Computed values

YAgSSe (P21), Cl substituting for Se, 1 in 8
functional: HSE
computed widest gap near the Fermi level: 2.014 eV
computed gap between filled and empty levels: 0.000 eV

Ca3Zn (Pnma)
functional: OFR2
computed band gap: 0.00 eV